Calculated properties

compound & case & functional & remark & result \\
\hline
adsorbate-free wurtzite-structure ZnO(10$\bar{1}$0) & ordered monolayer of the alcohol C12H26O (R-OH → RO* + H*, R = dodecyl, H* on a surface anion), coverage 4.47 molecules nm⁻², 3 per surface cell & rev-vdW-DF2 & this kind of calculation missed its lab check; such tilts were far too large; protons moved, so the layer isn't quite the equation's product & average inclination of the tails to the substrate normal 39.7 degrees \\
MoCl$_{4}$ on the Si-terminated (110) surface of Mo$_{3}$Si precovered with 5.9 I/nm² & A = 1.35 nm² & rev-vdW-DF2 & this method missed its lab check on clean surfaces & adsorption energy E$_{ads}$ (negative = bound) -0.37 eV \\
interstitial O near the Si(110)/SiO$_{2}$ interface & 1.2 Å into the Si from interface 2, bonded to 2 Si at charge 0 and to 2 Si at charge -2, E$_{F}$ at the Si VBM, vs. O$_{2}$ molecules & DFT (r2SCAN) & one site in one model; its rebonding leaves an atom further out short of a bond; not checked against measurements & ΔE$_{f}$, charge state -2 0.46 eV \\
amorphous W$_{50}$Si$_{20}$N$_{30}$ with one W atom replaced by Ti & averaged over sites & RPBE on r²SCAN geometries & not checked against measurements; a learned potential made the glass; some hops don't start from their lowest state; some hops end in hardly any well; sites were chosen for an easy hop of the host's atom & barrier to jump into a neighbouring W vacancy 0.92 eV \\
MoS$_{2}$/Al$_{2}$Se$_{3}$ heterobilayer with polar α-In$_{2}$Se$_{3}$-type Al$_{2}$Se$_{3}$ & 2×2 over √3×√3 cells with 30° rotation, polar layer strained, change upon polarization switching from away from MoS$_{2}$ to toward MoS$_{2}$ & rev-vdW-DF2 & not checked against measurements; sensitive to the choice of valence shells & total-energy change per area, ΔE$_{tot}$/A 0.33 meV/Å² \\
gaseous xenon difluoride (XeF2) & F atom (bonded to Xe; one of 2 alike), isolated molecule & all-electron r²SCAN ΔSCF on r²SCAN+rVV10 geometries & its lab check passed, but lacked some of these elements & chemical shift ΔE$_{b}$ of the fluorine 1s binding energy relative to fluorine bonded to hydrogen in HF vapour -2.96 eV \\
Y/V co-substituted Pca2₁ HfO$_{2}$ (Y on 6.25% of cation sites, V on 6.25% of cation sites) & fully relaxed, single Hf$_{28}$Y$_{2}$V$_{2}$O$_{64}$ SQS & r²SCAN+rVV10 & - & CN_eff(Y) 6.7; average length of bonds to Y 2.257 Å; CN_eff(Hf) 6.6; average length of bonds to Hf 2.124 Å; CN_eff(V) 4.6; average length of bonds to V 1.843 Å \\
HF-modified (6.9 nm⁻²) reconstructed a-Si$_{3}$N$_{4}$ surface with NH$_{2}$ and NH & recoil ejection of SiF2(NH2)(NH3) from the surface, kick along the outward normal to the group fragment of 1 Si, 2 F, 2 N and 5 H as a whole, which has 1 Si-N bond to the surface and whose Si lies 1.24 Å below the highest atom, 1.16 nm² cell at 0 K & r²SCAN molecular dynamics & not checked against measurements; may be off, as the trajectory didn't conserve energy well; a learned potential made the glass; it's so stretched that it may come apart & estimated residual outward kinetic energy of SiF$_{2}$(NH$_{2}$)$_{2}$(NH$_{3}$) after escape, for a recoil energy of 7.98 eV 0.06 eV \\